Computed values

Te-doped GaAs (F-43m, 6.9×10²⁰ cm⁻³, 3.12% of As sites substituted), periodic array of neutral dopants, at the undoped r2SCAN lattice, no spin-orbit coupling by r2SCAN meta-GGA (remark: the same calculation in HSE06 missed its lab check; the sampled k-points may miss some valleys) => Fermi level above the valence band edge 1.680 eV, rise of the absorption edge 0.805 eV, optical effective mass of the electrons 0.199 m_e, unscreened plasma energy 2.18 eV
gaseous NEtMe, name: ethylmethylaminyl radical by CCSD(T)//ωB97X-D3(BJ) (remark: not checked against measurements) => adiabatic ionization energy (the cation is rearranged) 5.22 eV, vertical electron affinity 0.43 eV, anion vertical detachment energy 0.69 eV
amorphous In-Zn oxide (In:Zn = 1:1), O atom (neighbours Zn at 1.97 Å (which has 4 O), Zn at 2.04 Å (4 O), In at 2.09 Å (5 O), In at 2.18 Å (6 O); 2.69 Å from the defect) at an O vacancy holding one H (charge +1; as H on metal; the missing O was bonded to 2 In and 1 Zn; nearest metals In at 2.0 Å, Zn at 2.1 Å, In at 2.2 Å, In at 3.1 Å and Zn at 3.7 Å) by LAK ΔSCF on r2SCAN geometries (remark: not checked against measurements; a learned potential made the glass; without the cell's charged background, about 0.2 eV higher per unit of positive charge) => core-level O 1s binding-energy shift (relative to its element's mean in the defect-free film) -0.18 eV
gaseous MoSF3⁻, triplet, anion of: trifluorosulfidomolybdenum by ωB97X-D3(BJ) => Hirshfeld charge on the Mo atom 0.59 e, Hirshfeld charge on the S atom -0.54 e, least positive Hirshfeld charge on one F atom -0.36 e, most positive Hirshfeld charge on one F atom -0.35 e, Hirshfeld spin population on the Mo atom 1.65, Hirshfeld spin population on the S atom 0.10
cubic AlSb, Ru interstitial by G0W0@r2SCAN + r2SCAN+rVV10 relaxation energies (remark: a lower state may be missing; spin-orbit coupling matters here, and is left out; less sure for a partly filled d or f shell; a charge may not be stable; not converged with the cell's size; not checked against measurements) => transition level above valence band (+2/+1) 0.20 eV
bare (001) face of TiSi$_{2}$ in the C54 structure (Strukturbericht notation), reaction [C4H7O]* + Ru(tmm)(CO)3 → [C4H7O]Ru(tmm)(CO)2* + CO (Ru(tmm)(CO)3 = tricarbonyl(trimethylenemethane)ruthenium) at a full inhibitor layer of butanal (bound by butanal → C4H7O* + H*; 3.8 per nm²), 1.57 nm² cell by rev-vdW-DF2//r2SCAN+rVV10 (remark: not checked against measurements; from a constrained structure, not a true saddle; the constraint may raise the top; the slab has a lower form) => transition-state energy (relative to the separated reactants) 1.79 eV, activation barrier (from the adsorbed state) 2.37 eV
amorphous HfO$_{2}$ with 6.7 OH per 100 Å² of surface, (2,4-dimethylpentadienyl)(ethylcyclopentadienyl)ruthenium adsorbed, 1.19 nm² cell, gas at 10 Pa by transition-state theory on ωB97M-V//r2SCAN+rVV10 (remark: not checked against measurements; one patch of a glass that a learned potential made) => log10 of the equilibrium fractional coverage by the intact molecule, ignoring reactions (250 °C) -0.4
underdense amorphous InGaZnO$_{4}$ of density 4.75 g/cm³, In atom (bonded to 5 O; 2.61 Å from the defect) at interstitial H (charge -1; as a hydroxyl; nearest metals Ga at 2.4 Å, In at 2.5 Å, In at 2.6 Å, In at 2.8 Å and Ga at 3.0 Å) by HSE06 on r2SCAN geometries (remark: such values missed their lab check, which had only other elements; a learned potential made the glass; it may ionize in a larger cell; metals trap two of the electrons, and in HSE06 such forms are almost never as stable as charge +1) => quadrupole coupling C_Q of ¹¹⁵In -186 MHz